formula	case	theory	remark	activation barrier from the adsorbed reactant [eV]	reverse activation barrier from the separately adsorbed products [eV]
the reaction HCHO* → HCO* + H* on Ir(111) precovered with 2.9 CH2CHCH2 per nm²	1.03 nm² cell	rev-vdW-DF2	this method missed its lab check on clean surfaces' barriers; the saddle is mainly another motion than the bond's breaking	0.11	0.74